Calculated properties

With r2SCAN meta-GGA, we obtain for a neutral N monovacancy (next to 1 Ge) in Y6ZnGeN8 in P-42m, No. 111 (simulation box of 32 atoms) a largest shift of a host atom of 0.075 Å.
With r2SCAN meta-GGA, we obtain for a neutral native Ge interstitial in La5Ge2Sb in Fmmm, No. 69 (simulation box of 32 atoms) a largest shift of a host atom of 0.770 Å.
Calculations on neutral B in an interstitial position in PdZrMoSe6 in Cm, No. 8 (simulation box of 27 atoms) with r2SCAN+rVV10 yield a largest shift of a host atom of 0.653 Å.
With r2SCAN+D3(BJ), we obtain for neutral O in an interstitial position in BiSbSe3 in Pmn21, No. 31 (simulation box of 40 atoms) a largest shift of a host atom of 0.497 Å.
With r2SCAN+D3(BJ), we obtain for neutral O in an interstitial position in TeSe2 in C2, No. 5 (simulation box of 24 atoms) a largest shift of a host atom of 0.349 Å.
Calculations on neutral N in an interstitial position in YTi2Al4 in I4/mmm, No. 139 (simulation box of 28 atoms) with r2SCAN meta-GGA yield a largest shift of a host atom of 0.398 Å.
With r2SCAN meta-GGA, we obtain for a neutral native In interstitial in Ag15InSn4 in P4/mmm, No. 123 (simulation box of 40 atoms) (remark: doubtful: the cell, or its vacuum, may be too small for this result) a largest shift of a host atom of 1.426 Å.
Calculations on a neutral Li interstitial in K2LiSb in Cmcm (32-atom cell) with r2SCAN meta-GGA (remark: doubtful: the result may have an error that comes from the set-up or the analysis) yield a largest shift of a host atom of 1.696 Å.
Calculations on a neutral O interstitial in monazite-type CaSO4 in P21/c (24-atom cell) with HSE06 hybrid DFT yield a largest shift of a host atom of 0.821 Å.
Calculations on a neutral Cd monovacancy in BaCdS2 in Pnma, No. 62 (simulation box of 32 atoms) with GGA-PBEsol yield a largest shift of a host atom of 0.477 Å.
Calculations on a neutral Y interstitial in Y8Ge3TeSe4 in R-3m (32-atom cell) with r2SCAN meta-GGA yield a largest shift of a host atom of 0.536 Å.
With r2SCAN meta-GGA, we obtain for a neutral native Fe interstitial in FeSb4 in C2221, No. 20 (simulation box of 30 atoms) a largest shift of a host atom of 0.244 Å.